Simulation summary

compound; space group; theory; bulk density of states at the Fermi energy [states/(eV atom)]
tantalum nitride; Fm-3m; DFT-r2SCAN; 0.388